{"compound": "KNa₂Au₃P₂", "space_group": "R3̄m, rhombohedral", "method": "OFR2", "cell volume per atom [Å3/atom]": 22.5}
{"compound": "Sc₆Si₂C", "space_group": "Fm3̄m, cubic", "system": "W_{Sc}, 1 in 24", "method": "TM", "remark": "doubtful: it includes the strain energy of another functional's geometry", "energy of substitution [eV]": 1.59}
{"compound": "Tl₂HgSe₂(010) surface", "space_group": "Pbam, orthorhombic", "system": "22.8 Å film", "method": "DFT (PBEsol)", "CBM depth below vacuum [eV]": 4.72}
{"compound": "CdZn₃SeTe₃", "space_group": "R3m, rhombohedral", "system": "Bi_{Te} (site 3 of 3), 1 in 12", "method": "r2SCAN meta-GGA", "remark": "doubtful: the moment doesn't fit the electron count, so bands are partly filled on this k-mesh", "total spin moment per cell [Bohr magnetons]": 0.776, "largest atomic spin magnetic moment [Bohr magnetons]": 0.175}
{"compound": "Pd8AuZn2", "space_group": "C2/m", "system": "(001) surface, 11.8 Å film", "method": "DFT (PBEsol)", "surface energy per unit area [J m⁻²]": 1.87}
{"compound": "Ca₂ZnO₃(110) surface", "space_group": "Cmc2₁, orthorhombic", "system": "11.2 Å film", "method": "HSE06 hybrid DFT", "remark": "doubtful: the cells may differ in a second way, such as a distortion that only some of them made, so their differences needn't come from the stated change", "surface energy per unit area [J m⁻²]": 1.35}
{"compound": "MnNiS4", "system": "As substituting for S (next to 1 Mn and 2 Ni) in a sheet, 1 in 24", "method": "MACE-MPA-0+D3(BJ) (machine-learned potential)", "energy of substitution [eV]": 0.69}
{"compound": "Ba₂IrNiZn₆(101̄0) surface", "space_group": "R3̄m, rhombohedral", "system": "7.6 Å film", "method": "HISS", "work function φ [eV]": 2.89}
{"compound": "Co₂AgAl₃(110) surface", "space_group": "P4/mmm, tetragonal", "system": "8.0 Å film", "method": "HSE06 hybrid DFT", "D(E) averaged from about 0.2 eV below to about 0.2 eV above EF [states/eV per atom]": 0.332}
{"compound": "half-Heusler TiPtGe", "system": "Bi_{Pt}, 25% Bi", "method": "DFT-LDA", "total spin moment per cell [Bohr magnetons]": 3.062, "largest atomic spin magnetic moment [Bohr magnetons]": 0.479}
{"compound": "Sc2HfPd3Ge3", "space_group": "Amm2", "system": "(010) surface, 11.6 Å film", "method": "r2SCAN meta-GGA", "average nearest-neighbor distance ⟨dNN⟩ [angstrom]": 2.628, "z_max − z_min of the slab's atomic positions [angstrom]": 10.37, "min. internuclear distance [angstrom]": 2.528}
{"compound": "HgSb2S2Cl2", "space_group": "C2/m", "method": "PET-OMat-S (machine-learned potential)", "remark": "doubtful: it relaxed to a cell whose proportions differ from the given one's by over 8%", "Debye temperature derived from elastic moduli [K]": 86.48}
{"compound": "Hf₄C₃S", "space_group": "R3̄m, rhombohedral", "system": "Hᵢ⁰, 32-atom cell, from the pure elements", "method": "r2SCAN meta-GGA", "formation energy E_f [eV]": 1.27}
{"compound": "YAl₃O₆(100) surface", "space_group": "C2/c, monoclinic", "system": "9.6 Å film", "method": "HSE12s", "theoretical lowest direct bandgap [eV]": 4.358}
{"compound": "CsAuTe", "system": "film with its surfaces parallel to the (001) planes, about 14 Å thick", "method": "r2SCAN meta-GGA", "CBM depth below vacuum [eV]": 1.96}
{"compound": "BaSc₂As₂(100) surface", "space_group": "I4/mmm, tetragonal", "system": "6.6 Å film", "method": "vdW-DF3-opt1", "D(E) averaged from about 0.2 eV below to about 0.2 eV above EF [states/eV per atom]": 1.304}
{"compound": "Zr₂Ir₃PtSi₄", "space_group": "P4̄m2, tetragonal", "system": "Ir_{Zr}⁰, 40-atom cell", "method": "vdW-DF2", "D(E) averaged from about 0.4 eV below to about 0.4 eV above EF [states/eV per atom]": 0.438}
{"compound": "In₃Te(001) surface", "space_group": "Pnma, orthorhombic", "system": "6.5 Å film", "method": "r2SCAN meta-GGA", "remark": "doubtful", "surface energy per unit area [J m⁻²]": 0.25}
{"compound": "PdSbF₆(001) surface", "space_group": "Fm3̄m, cubic", "system": "4.2 Å film", "method": "r2SCAN meta-GGA", "average nearest-neighbor distance ⟨dNN⟩ [angstrom]": 1.956, "z_max − z_min of the slab's atomic positions [angstrom]": 3.734, "min. internuclear distance [angstrom]": 1.867}
{"compound": "InAlPAs", "space_group": "Pmn21", "system": "(100) surface, 10.2 Å film", "method": "WC", "CBM depth below vacuum [eV]": 4.27}
{"compound": "Sr₃Cu₉Al₂", "space_group": "C2/m, monoclinic", "system": "Fe_{Cu} (4-fold site), 1 in 18", "method": "DFT (PBEsol)", "energy of substitution [eV]": 0.76}
{"compound": "Cd₂HgSe₂Te(010) surface", "space_group": "Cm, monoclinic", "system": "6.6 Å film", "method": "HISS", "E_vac − E_VBM [eV]": 6.13}
{"compound": "Cs3AgO", "space_group": "P63/mmc", "method": "r2SCAN meta-GGA", "compression modulus [GPa]": 8}
{"compound": "SrMgPtGa₂", "space_group": "Imm2, orthorhombic", "method": "MACE-MPA-0 (machine-learned potential)", "cell volume per atom [Å3/atom]": 22.0}